C3H3IN2O3 (#11) by rVV10 => average volume per atom 12.7 Å^3/atom
Bi3SbS3 (#11), -1% biaxial strain parallel to (100) by PET-MAD-S 1.6 (machine-learned potential) => average volume per atom 30.3 Å^3/atom
ScZrCoSi2 (#12) by PBEsol => average volume per atom 15.5 Å^3/atom
Zr3Ir2RhAl3 (#189) by PET-MAD-S 1.6 (machine-learned potential) => average volume per atom 17.2 Å^3/atom